PBE0 gives LiZnBe5BO8 (space group P-42m) a band gap by PBE0 of 7.98 eV.